Relaxed structures from a DFT study of SiH3Cl adsorbed on Si-terminated MnP-type RhSi(011) (axes b < a < c) precovered with 10.1 F per nm²

They can include metastable forms and reference structures, such as a clean host or a free molecule. Learned potentials proposed many of the starting structures, and made any amorphous part.

A slab (ClF16H3Rh48Si49), relaxed in rev-vdW-DF2 with the first 48 atoms held:
117
Lattice="13.2151 0 0 -5.5688 11.9845 0 0 0 27.5" pbc="T T F"
Si 12.645 1.027 6
Si 5.431 1.414 6
Si 7.949 4.023 6
Si 0.735 4.41 6
Si 3.253 7.019 6
Si 9.255 7.406 6
Si -1.443 10.016 6
Si 4.559 10.403 6
Rh 10.353 0.718 6.726
Rh 1.421 2.201 6.726
Rh 5.657 3.714 6.726
Rh 9.94 5.197 6.726
Rh 0.961 6.71 6.726
Rh 5.244 8.194 6.726
Rh -3.735 9.707 6.726
Rh 0.548 11.19 6.726
Rh 3.475 0.243 6.992
Rh 7.711 1.756 6.992
Rh -1.221 3.239 6.992
Rh 3.015 4.752 6.992
Rh 7.298 6.235 6.992
Rh -1.681 7.748 6.992
Rh 2.602 9.231 6.992
Rh 6.838 10.744 6.992
Si 3.701 2.543 7.718
Si 9.702 2.93 7.718
Si -0.995 5.539 7.718
Si 5.006 5.926 7.718
Si 7.524 8.535 7.718
Si 0.31 8.922 7.718
Si 2.828 11.531 7.718
Si -4.386 11.918 7.718
Si 0.161 2.173 8.795
Si 6.162 2.559 8.795
Si 8.68 5.169 8.795
Si 1.466 5.556 8.795
Si 3.984 8.165 8.795
Si -3.23 8.552 8.795
Si -0.712 11.161 8.795
Si 5.289 11.548 8.795
Rh 6.848 0.35 9.521
Rh 11.084 1.863 9.521
Rh 2.152 3.346 9.521
Rh 6.388 4.859 9.521
Rh -2.544 6.343 9.521
Rh 1.692 7.856 9.521
Rh 5.975 9.339 9.521
Rh -3.004 10.852 9.521
Rh 4.227 1.389 9.737
Rh -0.484 4.372 9.749
Rh 8.053 7.374 9.711
Rh -0.963 8.9 9.741
Rh 3.357 10.373 9.735
Rh 8.453 2.934 9.766
Rh 3.729 5.897 9.76
Rh 7.591 11.94 9.798
Si 5.75 7.077 10.45
Si 9.126 0.704 10.477
Si 1.971 1.106 10.509
Si 4.434 3.706 10.548
Si 10.453 4.103 10.516
Si -0.259 6.695 10.499
Si 8.247 9.689 10.514
Si 1.062 10.08 10.494
Si 11.677 0.745 11.645
Si 0.839 3.408 11.63
Si 6.922 3.718 11.593
Si -2.41 9.742 11.626
Si 5.501 0.561 11.681
Si 9.445 6.364 11.651
Si 2.277 6.713 11.699
Si 4.715 9.411 11.7
Rh 11.77 3.043 12.146
Rh 3.212 0.008 12.205
Rh 7.649 1.455 12.202
Rh 2.828 4.418 12.194
Rh 7.113 6.13 12.173
Rh 2.369 9.021 12.168
Rh 6.754 10.419 12.224
Rh -1.742 7.511 12.258
Rh 0.699 1.17 12.406
Rh 9.094 4.044 12.407
Rh 4.573 7.178 12.403
Rh 0.323 5.731 12.482
Rh 8.842 8.604 12.473
Rh -0.146 10.192 12.455
Rh 4.192 11.733 12.453
Rh 5.039 2.86 12.6
Si 0.459 8.013 13.319
Si 6.592 8.213 13.324
Si 9.491 1.816 13.741
Si -3.743 10.635 13.698
Si 1.394 11.61 13.681
Si 5.869 4.853 13.764
F 11.016 2.387 14.198
Si 2.545 3.463 14.306
F 9.885 5.214 14.334
Si -2.101 6.329 14.268
F 1.437 2.222 14.376
F 2.606 10.791 14.435
F -5.007 11.374 14.448
F -0.895 5.335 14.735
F 4.736 5.575 14.684
F 6.144 0.193 14.943
F 3.845 2.664 14.886
F 6.856 4.265 14.895
F 0.632 7.966 14.919
F 6.435 8.354 14.92
F -2.866 10.154 14.958
F 8.919 1.694 15.234
F 2.054 4.406 15.49
F -2.418 7.232 15.539
Cl 2.404 0.667 17.367
H -0.838 10.931 17.619
H -2.97 9.863 18.16
Si -2.151 11.094 18.294
H -1.969 11.454 19.724

A slab (F16Rh48Si48), relaxed in rev-vdW-DF2 with the first 48 atoms held:
112
Lattice="13.2151 0 0 -5.5688 11.9845 0 0 0 25" pbc="T T F"
Si 12.645 1.027 6
Si 5.431 1.414 6
Si 7.949 4.023 6
Si 0.735 4.41 6
Si 3.253 7.019 6
Si 9.255 7.406 6
Si -1.443 10.016 6
Si 4.559 10.403 6
Rh 10.353 0.718 6.726
Rh 1.421 2.201 6.726
Rh 5.657 3.714 6.726
Rh 9.94 5.197 6.726
Rh 0.961 6.71 6.726
Rh 5.244 8.194 6.726
Rh -3.735 9.707 6.726
Rh 0.548 11.19 6.726
Rh 3.475 0.243 6.992
Rh 7.711 1.756 6.992
Rh -1.221 3.239 6.992
Rh 3.015 4.752 6.992
Rh 7.298 6.235 6.992
Rh -1.681 7.748 6.992
Rh 2.602 9.231 6.992
Rh 6.838 10.744 6.992
Si 3.701 2.543 7.718
Si 9.702 2.93 7.718
Si -0.995 5.539 7.718
Si 5.006 5.926 7.718
Si 7.524 8.535 7.718
Si 0.31 8.922 7.718
Si 2.828 11.531 7.718
Si -4.386 11.918 7.718
Si 0.161 2.173 8.795
Si 6.162 2.559 8.795
Si 8.68 5.169 8.795
Si 1.466 5.556 8.795
Si 3.984 8.165 8.795
Si -3.23 8.552 8.795
Si -0.712 11.161 8.795
Si 5.289 11.548 8.795
Rh 6.848 0.35 9.521
Rh 11.084 1.863 9.521
Rh 2.152 3.346 9.521
Rh 6.388 4.859 9.521
Rh -2.544 6.343 9.521
Rh 1.692 7.856 9.521
Rh 5.975 9.339 9.521
Rh -3.004 10.852 9.521
Rh -0.482 4.382 9.742
Rh 8.052 7.384 9.718
Rh -0.969 8.891 9.749
Rh 3.363 10.378 9.719
Rh 4.228 1.391 9.759
Rh 8.459 2.942 9.752
Rh 3.728 5.897 9.759
Rh 7.587 11.935 9.751
Si 1.057 10.079 10.447
Si 9.125 0.702 10.466
Si 1.95 1.12 10.507
Si 10.457 4.112 10.528
Si 5.745 7.075 10.468
Si 8.256 9.688 10.481
Si 4.433 3.706 10.555
Si -0.244 6.693 10.57
Si 11.652 0.797 11.63
Si 6.934 3.756 11.6
Si 2.277 6.74 11.634
Si 5.551 0.495 11.723
Si 0.851 3.536 11.66
Si 9.428 6.395 11.656
Si 4.73 9.387 11.7
Si -2.4 9.741 11.652
Rh 3.269 0.046 12.142
Rh 6.783 10.517 12.15
Rh 7.669 1.5 12.152
Rh -1.393 3.087 12.153
Rh 2.861 4.456 12.228
Rh 7.115 6.16 12.189
Rh -1.838 7.469 12.21
Rh 2.414 9.142 12.184
Rh 0.636 1.073 12.409
Rh 9.112 4.058 12.431
Rh 4.546 7.165 12.422
Rh -0.115 10.204 12.387
Rh 8.812 8.686 12.495
Rh 4.145 11.661 12.466
Rh 5.059 2.855 12.593
Rh 0.365 5.907 12.646
Si 6.542 8.263 13.298
Si 1.868 11.258 13.289
Si 9.538 1.832 13.689
Si -4.538 10.848 13.67
Si 5.865 4.86 13.762
Si 1.172 7.906 13.794
F 11.085 2.327 14.169
F -2.993 11.29 14.19
F 1.447 2.146 14.308
Si 2.574 3.383 14.29
F 10.014 5.166 14.345
Si -2.148 6.454 14.298
F 4.721 5.564 14.682
F 0.009 8.636 14.674
F 3.845 2.525 14.856
F 6.852 4.275 14.895
F -0.846 5.691 14.923
F 6.37 8.402 14.888
F 1.706 11.37 14.883
F 2.129 7.339 14.954
F 7.993 10.905 15.121
F 8.924 1.784 15.167
F 2.083 4.261 15.522
F -2.708 7.376 15.472
